{"compound": "orthorhombic Mo₂C", "method": "r2SCAN+rVV10, for its lowest face", "E_surf [J/m^2]": 3.09, "work function Φ [eV]": 4.00, "lab value": "Mo2C (phase not stated): work function 4.74 eV"}
{"compound": "orthorhombic TaNiSi", "space_group": "Pnma", "method": "r2SCAN, for its lowest face", "E_surf [J/m^2]": 2.40, "work function Φ [eV]": 4.63}